Simulation summary

## NiZrSb (space group Pnma), r2SCAN-relaxed structure, b < a < c
r²SCAN results
areal ballistic conductance for transport normal to the (111) plane: 0.341 ×10¹⁵ S/m²

## Al₅Ba₃ (space group P6₃/mmc), at the r2SCAN equilibrium geometry
HSE06 results
areal ballistic conductance for transport normal to the (0001) plane: 0.246 ×10¹⁵ S/m²
areal ballistic conductance for transport normal to the (101̄0) plane: 0.188 ×10¹⁵ S/m²
areal ballistic conductance for transport normal to the (112̄0) plane: 0.190 ×10¹⁵ S/m²
areal ballistic conductance for transport normal to the (101̄1) plane: 0.209 ×10¹⁵ S/m²

## Li2PdH2 (space group I4/mmm), r2SCAN structure
HSE06 results
areal ballistic conductance for transport normal to the (001) plane: 0.0526 ×10¹⁵ S/m²
areal ballistic conductance for transport normal to the (100) plane: 0.239 ×10¹⁵ S/m²
areal ballistic conductance for transport normal to the (110) plane: 0.239 ×10¹⁵ S/m²
areal ballistic conductance for transport normal to the (101) plane: 0.229 ×10¹⁵ S/m²
areal ballistic conductance for transport normal to the (111) plane: 0.235 ×10¹⁵ S/m²

## antiperovskite SnY₃C, at the r2SCAN equilibrium geometry
r2SCAN+SOC results
areal ballistic conductance for transport normal to the (001) plane: 0.353 ×10¹⁵ S/m²
areal ballistic conductance for transport normal to the (110) plane: 0.324 ×10¹⁵ S/m²
areal ballistic conductance for transport normal to the (111) plane: 0.319 ×10¹⁵ S/m²

## FeScB₄ (space group Pbam), r2SCAN-optimized geometry with lattice parameters c < a < b
LAK results
areal ballistic conductance for transport normal to the (001) plane: 0.259 ×10¹⁵ S/m²
areal ballistic conductance for transport normal to the (100) plane: 0.277 ×10¹⁵ S/m²
areal ballistic conductance for transport normal to the (010) plane: 0.299 ×10¹⁵ S/m²
areal ballistic conductance for transport normal to the (110) plane: 0.285 ×10¹⁵ S/m²
areal ballistic conductance for transport normal to the (101) plane: 0.266 ×10¹⁵ S/m²
areal ballistic conductance for transport normal to the (011) plane: 0.262 ×10¹⁵ S/m²

## V₂B₃ (space group Cmcm)
r2SCAN+SOC results
remark: not checked against measurements
areal ballistic conductance for transport normal to the (111) plane: 0.766 ×10¹⁵ S/m²
average Sharvin conductance per unit area over all plane orientations: 0.741 ×10¹⁵ S/m²

## A15 trimolybdenum silicide (space group Pm3̄n)
LAK results
remark: not checked against measurements
areal ballistic conductance for transport normal to the (001) plane: 0.817 ×10¹⁵ S/m²
areal ballistic conductance for transport normal to the (110) plane: 0.773 ×10¹⁵ S/m²
areal ballistic conductance for transport normal to the (111) plane: 0.771 ×10¹⁵ S/m²
average Sharvin conductance per unit area over all plane orientations: 0.788 ×10¹⁵ S/m²

## HgZr₃ (space group Pm3̄n), at the r2SCAN equilibrium geometry
PBEsol results
areal ballistic conductance for transport normal to the (001) plane: 0.458 ×10¹⁵ S/m²
areal ballistic conductance for transport normal to the (110) plane: 0.473 ×10¹⁵ S/m²
areal ballistic conductance for transport normal to the (111) plane: 0.479 ×10¹⁵ S/m²